H-passivated AlN(0001), except at the reaction site, reaction C2H5* → H* + C2H4(g) (β-hydride elimination; the group's β H atom goes to a surface Al atom that is two bonds from its site) at two neighbouring top atoms (Al-C2H5 and Al-H), H adatoms at 0.75 per surface atom, 1.00 nm² cell / r2SCAN+rVV10 (remark: not checked against measurements) / overall reaction energy, products separated: 2.12 eV / reaction energy to the adsorbed products, before desorption: 1.00 eV / desorption energy of the gaseous product: 1.13 eV
the second intermediate in the aqueous cleavage of the Si-P bond of SiH2(OH)-PH2 (a cluster model of phosphorus-doped silicon) by OH⁻ with N(CH3)4⁺, 3 further explicit waters, etchant at 1 mol/L, its parts already together, associative path; at this point: with the bond broken and a new group on the center / ωB97M-V/SMD//B3LYP-D4 / IAO atomic charge at the Si centre: 1.37 e / IAO charge on the leaving P: -0.63 e
m-ZrO₂, N_O–Sr_Zr pair, charge +3, at a 3-fold site of O, C1 symmetry, local vibrational mode: the 2nd highest of 2, an asymmetric O-N-O stretch / HSE06 at r2SCAN's lattice (remark: its lab check passed, but had no case like this) / harmonic wavenumber ν̃: 1351 cm⁻¹
monoclinic HfO₂ (P2₁/c), W_Hf–V_Hf pair, charge -1, spin 1/2, about C1 symmetry, nucleus: Hf with 7 O at 2.04 to 2.24 Å, 2.22 Å from the atom with the most spin / HSE (remark: this charge is never the stable one; the isotropic part lacks core polarization) / A_iso(¹⁷⁷Hf): -17.5 MHz / axial part (A∥ − A_iso)/2 of the ¹⁷⁷Hf hyperfine tensor: -0.63 MHz